Simulation summary

crystal; symmetry; method; incompressibility [GPa]
CuInSiTe4; I-4; SevenNet-0 (machine-learned potential); 25
AgCu₂Ga; No. 187; PET-OMAD-S (machine-learned potential); 121
NaAgC₂; No. 123; PBE0; 38
Ba₄Cd₂Sb₃P; No. 8; PET-MAD-S 1.6 (machine-learned potential); 36
CaPdO₃; No. 182; SG4; 104
BaSrCuGe; No. 160; PBEsol; 18
Ba₃S₂Se; No. 164; PET-OMat-S (machine-learned potential); 39
LaAuS₂; No. 51; HSE06; 51
YPdRhGe₂; No. 119; PBEsol; 136
ZnPbP2; I-42d; PBEsol; 64
LaNiP; No. 109; PBEsol; 119
W₂RhC; No. 194; PBEsol; 312